Calculated properties

ωB97M-V/SMD//B3LYP-D4 run on aqueous Si–Si hydrolysis of the silicon model cluster Si(SiH₃)₂(OH)–SiH₃, associative pathway in pure water, 4 extra explicit H2O (remark: this method missed its lab check) finished: effective activation Gibbs energy at 25 °C (maximum rise above the lowest preceding minimum, reactants included) = 102.1 kJ mol⁻¹, log10 of the per-bond transition state theory rate in s⁻¹ at 25 °C in pure H2O = -5.1
HSE06 (relaxed in HSE06) run on one excess H2O in molecular or dissociated (2 OH) form in a-InGaZnO₄ with its density lowered to 5.53 g/cm³, at a site beside a void where it rests at charge 0 as two hydroxyls, with O bonded to In at 2.14 Å, In at 2.21 Å, In at 2.26 Å, and O bonded to In at 2.14 Å, In at 2.20 Å (remark: a learned potential made the glass; not checked against measurements, and a related check on crystals missed; one site in one model; includes a lasting rearrangement of the glass) finished: relative energy of the two-OH form (intact molecule taken as zero) = -0.58 eV
PBEsol ΔSCF on r2SCAN+rVV10 geometries run on AlN(0001), with three F for every four top Al atoms, Cl atom (bonded to Hf; one of 2 alike) of intact adsorbed HfCl4, coverage 1.00 per nm² (remark: not checked against measurements; the slab has an unscreened polarization field; a bond of the surface opens) finished: ΔBE(Cl 2p3/2) vs. Cl bonded to Hf in HfCl₄(g) = -1.28 eV
harmonic transition-state theory on r2SCAN+rVV10//rev-vdW-DF2 run on decomposition of surface-bound Si₂H₆ to surface-bound SiH₃SiH₂ and H on Mo(110) with 2.9 coadsorbed (CH₃)₃CN per nm², slab area 1.75 × 10⁻¹⁴ cm² per cell (remark: the same calculation in rev-vdW-DF2 missed its lab check on clean surfaces' barriers; it may split as it lands; the saddle is mainly another motion than the bond's breaking) finished: log10(k_1/s⁻¹), forward step, T = 200 °C = 9.2, log10(k_1/s⁻¹), forward step, T = 300 °C = 9.6, log10(k_1/s⁻¹), forward step, T = 400 °C = 9.9
B3LYP-D4/C-PCM run on the first transition state in the aqueous cleavage of the Ge-O bond of Ge(OH)3-OGeH3 (a cluster model of GeO2) by HF with H3O⁺, 3 further explicit waters, etchant at 1 mol/L, its parts already together, associative path; at this point: Ge-F forms and 2 H transfers finished: internuclear distance of the scissile Ge–O bond to the leaving group = 1.769 angstrom, modulus of the imaginary frequency ω_i = 170 cm⁻¹, bond-forming Ge–F distance = 2.352 angstrom, angle between the incoming and leaving groups at the reaction center = 83 degrees
ωB97M-V/C-PCM//B3LYP-D4 run on the aqueous cleavage of the Si-O bond of Si(OH)3-OSi(OH)3 (a cluster model of SiO2) by water, 3 further explicit waters, in pure water, associative path (remark: this method missed its lab check; in ωB97M-V/SMD it lies below a neighboring minimum, so is no barrier from that side) finished: free energy of activation from the separated reactants to the first transition state at 25 °C (Si–O bond formation with 2 hydrogen transfers) = 77.7 kJ mol⁻¹, ΔG‡ of the second TS (Si–O scission with H transfer, 25 °C) measured from the separated reactants = 83.1 kJ mol⁻¹
PBEsol with spin–orbit coupling + Landauer transport run on (20-25) twin boundary in WC-type WC (remark: the same calculation in r2SCAN missed its lab check on pure metals' clean boundaries; a lower structure may exist) finished: area-specific resistance = 13.7 fΩ m², average probability of electron reflection = 77.7 %, Landauer–Büttiker conductance per unit area = 0.05660 ×10¹⁵ S/m²
HSE run on single oxygen vacancy with an added SH unit near the amorphous Al₂O₃/amorphous InGaZnO₄ heterointerface, a-Al₂O₃ side of interface 1, d = 0.6 Å (remark: one site in one model; a metastable level; the glass itself may hold the carrier; the passivant doesn't stay bonded at the defect; this method missed its lab check) finished: trap energy E_T − E_V for the +3/+2 transition, with respect to the a-InGaZnO₄ valence band = 2.61 eV